Computed values

1. subsurface hydrogen occupying an interstitial position in Al(111), 2.0 × 10¹⁴ H atoms/cm², most stable position down to a depth of 2.15 Å: BEEF-vdW on rescaled rev-vdW-DF2 geometries (remark: the same calculation in rev-vdW-DF2 missed its lab check on pure metals) absorption energy per H atom with respect to H2 gas (negative when exothermic) 0.84 eV, relative energy (on-surface hydrogen taken as zero) 0.49 eV
2. atomic oxygen incorporated interstitially just below the Al-terminated (110) facet of Al3Ti, 1.4 × 10¹⁴ O atoms/cm², most stable position down to a depth of 2.15 Å: r²SCAN+rVV10 on rescaled rev-vdW-DF2 geometries (remark: the same calculation in rev-vdW-DF2 missed its lab check on pure metals) absorption energy (O referenced to gas-phase H2O − H2, negative = exothermic) -0.49 eV, relative energy (on-surface oxygen taken as zero) 1.56 eV
3. subsurface interstitial O under the Al-terminated Al3Ta(110) surface, 1.4 O atoms/nm², most stable site 2.15 to 4.3 Å deep: RPBE on rescaled rev-vdW-DF2 geometries (remark: the same calculation in rev-vdW-DF2 missed its lab check on pure metals) absorption energy (O referenced to gas-phase H2O − H2, negative = exothermic) 1.12 eV, relative energy (on-surface oxygen taken as zero) 2.33 eV
4. F in a subsurface interstitial site of stepped Mo(321), 1.8 × 10¹⁴ F atoms/cm², most stable position down to a depth of 2.15 Å: r²SCAN+rVV10 on rescaled rev-vdW-DF2 geometries (remark: the same calculation in rev-vdW-DF2 missed its lab check on pure metals; a host atom moved far off its site) ΔE_abs(F) vs. HF(g) − ½ H2(g) (< 0 exothermic) 3.42 eV, relative energy (on-surface fluorine taken as zero) 5.60 eV
5. subsurface nitrogen occupying an interstitial position in Ir(100), 1.7 × 10¹⁴ N atoms/cm², most stable position down to a depth of 2.15 Å: rev-vdW-DF2 (remark: this method missed its lab check on pure metals; the real surface reconstructs, unlike this one) energy of absorption per N atom from NH3 gas with release of 3/2 H2 gas (negative if exothermic) 2.89 eV, relative energy (on-surface nitrogen taken as zero) 2.23 eV
6. subsurface Cl_i beneath Ni/Si-terminated NiSi(111), axes b < a < c, 1.3 Cl atoms/nm², most stable site 2.15 to 4.3 Å deep: BEEF-vdW on rescaled rev-vdW-DF2 geometries (remark: the same calculation in rev-vdW-DF2 missed its lab check on pure metals; a whole plane shifted sideways, so it may depend on the slab's size; metastable, as a structure with a displaced host atom lies over 1 eV lower) ΔE_abs(Cl) vs. HCl(g) − ½ H2(g) (< 0 exothermic) 5.43 eV, relative energy (on-surface chlorine taken as zero) 6.95 eV
7. subsurface nitrogen occupying an interstitial position in Cu(100), 1.7 × 10¹⁴ N atoms/cm², most stable position down to a depth of 2.15 Å: RPBE on rescaled rev-vdW-DF2 geometries (remark: the same calculation in rev-vdW-DF2 missed its lab check on pure metals) energy of absorption per N atom from NH3 gas with release of 3/2 H2 gas (negative if exothermic) 3.50 eV, relative energy (on-surface nitrogen taken as zero) 1.72 eV
8. subsurface nitrogen occupying an interstitial position in Pt(111), energetically most favourable site 2.15–4.3 Å into the slab, at 2.1 N atoms per square nanometre: r²SCAN+rVV10 on rescaled rev-vdW-DF2 geometries (remark: the same calculation in rev-vdW-DF2 missed its lab check on pure metals) energy of absorption per N atom from NH3 gas with release of 3/2 H2 gas (negative if exothermic) 2.71 eV, relative energy (on-surface nitrogen taken as zero) 1.62 eV
9. subsurface carbon occupying an interstitial position in Ru(10-10), 1.4 × 10¹⁴ C atoms/cm², most stable position down to a depth of 2.15 Å: RPBE on rescaled rev-vdW-DF2 geometries (remark: the same calculation in rev-vdW-DF2 missed its lab check on pure metals) E_abs(C) relative to gas-phase CH4 minus 2 H2 (negative = energetically favorable) 2.51 eV, relative energy (on-surface carbon taken as zero) 0.74 eV
10. subsurface F_i beneath Al/Ir-terminated IrAl(110), 2.0 × 10¹⁴ F atoms/cm², most stable position down to a depth of 2.15 Å: rev-vdW-DF2 (remark: this method missed its lab check on pure metals; a whole plane shifted sideways, so it may depend on the slab's size) ΔE_abs(F) vs. HF(g) − ½ H2(g) (< 0 exothermic) 3.81 eV
11. subsurface H_i beneath Al/Sc-terminated Al3Sc(111), 1.1 × 10¹⁴ H atoms/cm², most stable position down to a depth of 2.15 Å: rev-vdW-DF2 (remark: this method missed its lab check on pure metals) absorption energy per H atom with respect to H2 gas (negative when exothermic) 0.15 eV, relative energy (on-surface hydrogen taken as zero) 0.60 eV
12. N absorbed interstitially just under the Al-terminated (001) surface of CuAl2 (θ phase), 1.4 × 10¹⁴ N atoms/cm², most stable position down to a depth of 2.15 Å: BEEF-vdW on rescaled rev-vdW-DF2 geometries (remark: the same calculation in rev-vdW-DF2 missed its lab check on pure metals) energy of absorption per N atom from NH3 gas with release of 3/2 H2 gas (negative if exothermic) 0.37 eV, relative energy (on-surface nitrogen taken as zero) 0.88 eV